Computed values

Compound	Symmetry	System	Method	Remark	Result
second transition state in the aqueous cleavage of the Ti-N bond of Ti(NH2)3-NHTi(NH2)3 (a cluster model of a nitrogen-rich nitride of Ti) by HF with H3O⁺	-	3 further explicit waters, etchant at 1 mol/L, its parts already together, a path on which the metal first binds the new group; at this point: 2 H transfers	ωB97M-V/SMD//B3LYP-D4	-	Wiberg bond index of the Ti–N bond to the leaving group 0.46; partial charge on the central Ti from IAO population analysis 1.39 e; leaving-nitrogen IAO charge -0.89 e
AlOF (amorphous)	-	reaction Al(NMe2)* + F* + HNMe2(g) → Al(NMe2)2* + HF(g) at a top Al atom (originally bonded to 4 F and 2 O), on a reconstructed surface, cell area 1.39 nm²	RPBE//r2SCAN+rVV10	not checked against measurements; one site of one small amorphous model	reaction energy for uptake of the ligand 1.32 eV
wurtzite GaN	-	Re_Ga, chemical potentials referenced to the elemental phases	HSE	a hybrid suits this metal reservoir poorly; not checked against measurements	defect formation energy at mid-gap 3.44 eV; thermodynamically stable charge state at E_F = E_VBM + E_g/2 2 e; energy of formation for net charge +4 with the electron chemical potential at the VBM -0.45 eV; energy of formation for net charge +3 with the electron chemical potential at the VBM -0.26 eV; energy of formation for net charge +2 with the electron chemical potential at the VBM 0.23 eV; energy of formation for net charge +1 with the electron chemical potential at the VBM 2.26 eV
H-transfer step from adsorbed BH3 to the Mo(321) surface, BH3* → BH2* + H*	-	-	optB88-vdW//rev-vdW-DF2	the same calculation in rev-vdW-DF2 missed its lab check	E_a from the adsorbed reactant 0.05 eV; apparent activation energy relative to the gas-phase reactant -2.59 eV
BGe3Ta5	No. 193	r2SCAN-optimized geometry	LAK	-	(ρ₀λ)_a, constant mean free path 19.4 ×10⁻¹⁶ Ω m²; product of bulk resistivity and electron mean free path for current along c, with constant mean free path 12.4 ×10⁻¹⁶ Ω m²; ρ_0λ from the directionally averaged conductivity in the constant-mean-free-path approximation 16.3 ×10⁻¹⁶ Ω m²
CaZn2	No. 194	r2SCAN-optimized geometry	PBEsol + Boltzmann transport with a constant mean free path	not checked against measurements	relative resistivity change in a transverse magnetic field (orbital effect, averaged over three axes, B times mean free path of 100 T nm) 2.9 %; relative resistivity change in a transverse magnetic field (orbital effect, averaged over three axes, B times mean free path of 1000 T nm) 59 %; longitudinal orbital MR (three-axis average, field × mean free path = 100 T nm) 1.2 %; longitudinal orbital MR (three-axis average, field × mean free path = 1000 T nm) 16 %
Al	No. 225	tensile axis [100], superimposed isotropic tension held at 2 GPa, remaining stresses relaxed, with the hydrostatically expanded crystal as the stress and strain reference	r²SCAN	-	transverse strain ε_⊥ orthogonal to [010] and the load under an applied tensile strain of 1% -0.3 %; transverse strain ε_⊥ orthogonal to [010] and the load under an applied tensile strain of 2.5% -0.7 %; transverse strain ε_⊥ orthogonal to [010] and the load under an applied tensile strain of 5% -1.4 %; transverse strain ε_⊥ orthogonal to [010] and the load under an applied tensile strain of 7.5% -1.9 %; transverse strain ε_⊥ orthogonal to [010] and the load under an applied tensile strain of 10% -2.3 %; transverse strain ε_⊥ orthogonal to [010] and the load under an applied tensile strain of 12.5% -2.7 %
gaseous SiOF2	-	name: difluorooxosilicon	ωB97M-V//ωB97X-D3(BJ)	-	O 2p character of the orbital vacated on vertical ionization 87 %; Si 3p character of the orbital vacated on vertical ionization 6 %; rms radius of the orbital vacated by ionization without geometry relaxation 1.0 Å
clean Ru(0001)	-	ordered monolayer of the thiol C10H5F17S (R-SH → RS* + ½ H2, R = 1H,1H,2H,2H-perfluorodecyl), areal density 2.27 nm⁻², 1-molecule supercell	r2SCAN+rVV10 on rev-vdW-DF2 geometries	not checked against measurements	energy change per molecule on reaction of the gas with the uncoated surface (negative if energy is released) -3.15 eV; work function of the bare surface 5.16 eV
Ni/Si-terminated NiSi(111) with adsorbed cyclo-C(CH2CH3)(SiI)CHCHCHCH	-	-	RPBE//rev-vdW-DF2	the same calculation in rev-vdW-DF2 missed its lab check	E_form using CH4, SiH4, HI and H2 gases as references 7.10 eV
H2PO4⁻ attack on Zn(OH)(H2O)2–OZn(OH)(H2O)2 with Zn–O bond rupture in water (molecular model of indium, gallium, zinc or tin oxides such as IGZO or ITO)	-	extra explicit waters: 3, etchant: 1 M, path: new group binds to the metal first	r2SCAN-D4/SMD//B3LYP-D4	this method missed its lab check; includes the metal's uptake of water; the metal may hold too few waters; forms with a further bridge, which can be much lower, were left out	Gibbs free energy of the reactant complex relative to the separated reactants at 25 °C -37.0 kJ mol⁻¹; Gibbs free energy of the first transition state (Zn-O bond formation) relative to the separated reactants at 25 °C -23.5 kJ mol⁻¹; Gibbs free energy of the first intermediate (bond intact, new non-water ligand on the metal) relative to the separated reactants at 25 °C -50.9 kJ mol⁻¹; ΔG(IM2) relative to isolated reactants (bond unbroken, new metal-bound group other than H₂O, T = 25 °C) -48.3 kJ mol⁻¹; Gibbs free energy change from the isolated reactants to transition state 3 (zinc–oxygen bond scission) at 25 °C -23.8 kJ mol⁻¹; ΔG(separated reactants → product complex) at 25 °C -43.6 kJ mol⁻¹
wurtzite-type GaN with zinc substituted on 6.25% and tungsten on 2.08% of the cation sites	-	fully relaxed, single Ga44Zn3WN48 SQS	r2SCAN+rVV10	-	average AIM (Bader) charge of Ga 1.67 e; average AIM (Bader) charge of Zn 1.12 e; average AIM (Bader) charge of W 2.49 e; average AIM (Bader) charge of N -1.65 e